How well do first-principles methods describe spinel HgCr2O4?

Density
- calculated, r2SCAN+rVV10: 7.54 g/cm³
- calculated, DFT-r2SCAN: 7.47 g/cm³
- calculated, r2SCAN+U: 7.44 g/cm³
- calculated, PBE0: 7.52 g/cm³
- calculated, DFT-PBE: 7.29 g/cm³
- calculated, DFT-HSE06: 7.52 g/cm³
- calculated, r2SCAN+U+rVV10: 7.51 g/cm³
- calculated, DFT-PBEsol: 7.6 g/cm³
- experiment: 7540 kg/m³, or 7.54 g/cm³ (cubic F)